DFT results

P1 Sn3 Zr5 (P63/mcm, hexagonal), point defect Bi_P, 1-in-4 replacement | SG4 | electronic density of states near the Fermi level (within about 0.4 eV) 0.525 states/eV per atom
ZrTiN2 (I41/amd), neutral Ti-on-Zr antisite, 32-atom cell | GGA-PBEsol | electronic density of states near the Fermi level (within about 0.4 eV) 0.422 states/eV per atom
Ca2 Ge3 Pd4 Sc1 (P-4m2, tetragonal), neutral point defect N_i, supercell size: 30 atoms | HSE | electronic density of states near the Fermi level (within about 0.4 eV) 0.408 states/eV per atom
Ag1 Cu1 (R-3m, rhombohedral) | r²SCAN+SOC | electronic density of states near the Fermi level (within about 0.4 eV) 0.272 states/eV per atom